Crystal & Case & Method & Remark & Result \\
\hline
the reaction chd* → cyclo[CH2CHCHCHCHCH]* + H* on Ru(0001) precovered with 1.9 (Cp) per nm² & 1.59 nm² cell, chd: 1,3-cyclohexadiene & r2SCAN+rVV10//rev-vdW-DF2 & the same calculation in rev-vdW-DF2 missed its lab check on clean surfaces' barriers; any barrier to entering the layer is left out & energy of the transition state relative to the gas-phase reactant -2.31 eV \\
dissociation of adsorbed CH$_{3}$CH(CH$_{3}$)OH into adsorbed CH$_{3}$CH(CH$_{2}$)OH and H on N(CH$_{3}$)$_{2}$-precovered Mo(110) (4.5 N(CH$_{3}$)$_{2}$ per nm²) & 1.12 nm² cell & RPBE//rev-vdW-DF2 & the layer rearranges into a higher form than its reference, and a lower one may exist & energy of the transition state relative to the gas-phase reactant 2.52 eV \\
reaction Rh(MeCp)(chd)* → Rh(cyclo[C(CH2)CHCHCHCH])(chd)* + H* on Rh(211) precovered with 1.7 (MeCp) per nm² & 1.78 nm² cell, chd: 1,3-cyclohexadiene & rev-vdW-DF2 & this method missed its lab check on clean surfaces' barriers; the layer has a lower arrangement that the search missed & energy of the transition state relative to the gas-phase reactant -1.98 eV; energy of the transition state less that on the clean surface, both relative to the gas 0.71 eV \\
the reaction CH3CH2OH* → CH3CH2O* + H* on Ir(111) precovered with 3.1 acac per nm² & 1.61 nm² cell, acac: acetylacetonate & r2SCAN+rVV10//rev-vdW-DF2 & the same calculation in rev-vdW-DF2 missed its lab check on clean surfaces' barriers; the layer has a lower arrangement that the search missed; the layer rearranges into a lower form than its reference; the search may have missed a lower arrangement of the layer; any barrier to entering the layer is left out & energy of the transition state relative to the gas-phase reactant 0.08 eV \\